First-principles data

According to r2SCAN, GaN (space group P63mc) doped with 1.2×10²¹ cm⁻³ Zn (2.78% of the Ga sublattice) (neutral dopants in a periodic supercell, undoped r2SCAN lattice parameters, without SOC) (remark: not checked against measurements) has a Fermi energy measured down from the top of the valence band in the dopant-free host with as many holes and a uniform neutralizing background of 0.159 eV. At the LAK on r2SCAN geometries level, Ga-substituted SiGe (F-43m, 0.926% Ga occupancy on the Ge site, 2.2×10²⁰ cm⁻³) (ordered alloy supercell, periodic charge-neutral doping, pristine r2SCAN lattice constants, SOC not included) (remark: not checked against measurements) shows a Fermi energy measured down from the top of the valence band in the dopant-free host with as many holes and a uniform neutralizing background of 0.134 eV. According to TASK on r2SCAN geometries, Al-substituted SiGe (F-43m, 3.12% Al occupancy on the Ge site, 7.3×10²⁰ cm⁻³) (ordered alloy supercell, periodic charge-neutral doping, pristine r2SCAN lattice constants, SOC not included) (remark: not checked against measurements) has an energy of the VBM above the Fermi level for the undoped host at the same hole concentration, assuming rigid bands of 0.329 eV and a rigid-band DOS at E_F of the host at the same p-type carrier concentration of 3.6e+21 per eV per cm³. According to r2SCAN, SiC (polytype 3C, space group F-43m, dopant Ga, Si-site dopant occupancy 6.25%, concentration 3.0×10²¹ cm⁻³) (neutral dopants in a periodic supercell, undoped r2SCAN lattice parameters, without SOC) (remark: not checked against measurements) has an energy of the VBM above the Fermi level for the undoped host at the same hole concentration, assuming rigid bands of 0.263 eV and a rigid-band DOS at E_F of the host at the same p-type carrier concentration of 1.6e+22 per eV per cm³. At the LAK on r2SCAN geometries level, InP:Mg (F-43m, [Mg] = 1.2×10²¹ cm⁻³, 6.25% of the In sublattice) (ordered neutral dopants, r2SCAN+rVV10 lattice parameters of the pristine host, spin-orbit coupling neglected) (remark: not checked against measurements) shows an energy of the VBM above the Fermi level for the undoped host at the same hole concentration, assuming rigid bands of 0.258 eV and a rigid-band DOS at E_F of the host at the same p-type carrier concentration of 7.5e+21 per eV per cm³. According to HSE06 on r2SCAN+rVV10 geometries, 2H-MoS2 (P63/mmc) with P on 2.08% of the S sites (7.7×10²⁰ cm⁻³) (bulk layered crystal, periodic array of neutral dopants, at the undoped r2SCAN+rVV10 lattice, no spin-orbit coupling) (remark: not checked against measurements) has an energy of the VBM above the Fermi level for the undoped host at the same hole concentration, assuming rigid bands of 0.408 eV and a rigid-band DOS at E_F of the host at the same p-type carrier concentration of 3.2e+21 per eV per cm³. At the TASK on r2SCAN geometries level, InAs (F-43m) with Zn on 1.56% of the In sites (2.8×10²⁰ cm⁻³) (periodic array of neutral dopants, at the undoped r2SCAN+rVV10 lattice, no spin-orbit coupling) (remark: not checked against measurements) shows a Fermi level position below the valence band maximum of 0.117 eV and a conduction band edge energy measured from the Fermi level of 0.787 eV. At the TASK on r2SCAN geometries level, Ge (Fd-3m) with In on 0.781% of the Ge sites (3.4×10²⁰ cm⁻³) (periodic array of neutral dopants, at the undoped r2SCAN lattice, no spin-orbit coupling, conduction band edge taken at L) (remark: not checked against measurements) shows an energy of the VBM above the Fermi level for the undoped host at the same hole concentration, assuming rigid bands of 0.235 eV and a rigid-band DOS at E_F of the host at the same p-type carrier concentration of 2.3e+21 per eV per cm³. According to r2SCAN, Cd-substituted GaAs (F-43m, 1.56% Cd occupancy on the Ga site, 3.4×10²⁰ cm⁻³) (neutral dopants in a periodic supercell, undoped r2SCAN lattice parameters, without SOC) (remark: not checked against measurements) has a Fermi energy measured down from the top of the valence band in the dopant-free host with as many holes and a uniform neutralizing background of 0.143 eV. At the LAK on r2SCAN geometries level, Be-substituted GaAs (F-43m, 1.56% Be occupancy on the Ga site, 3.4×10²⁰ cm⁻³) (neutral dopants in a periodic supercell, undoped r2SCAN lattice parameters, without SOC) (remark: not checked against measurements) shows a Fermi energy measured down from the top of the valence band in the dopant-free host with as many holes and a uniform neutralizing background of 0.141 eV. According to HSE06 on r2SCAN geometries, Be-substituted GaAs (F-43m, 3.12% Be occupancy on the Ga site, 6.9×10²⁰ cm⁻³) (neutral dopants in a periodic supercell, undoped r2SCAN lattice parameters, without SOC) (remark: not checked against measurements) has a Fermi energy measured down from the top of the valence band in the dopant-free host with as many holes and a uniform neutralizing background of 0.232 eV. According to LAK on r2SCAN geometries, Ge (Fd-3m) with Ga on 0.463% of the Ge sites (2.0×10²⁰ cm⁻³) (periodic array of neutral dopants, at the undoped r2SCAN lattice, no spin-orbit coupling, conduction band edge taken at L) (remark: not checked against measurements) has a Fermi energy measured down from the top of the valence band in the dopant-free host with as many holes and a uniform neutralizing background of 0.150 eV.